First-principles data

RPBE at r²SCAN's lattice run on diamond cubic Si (Fd3̄m), Cr–Al defect pair (Crᵢ–Al(Si)), defect charge 0, point group C3v finished: shortest Al–Si bond length at the defect (64-site supercell, single k-point) = 2.353 Å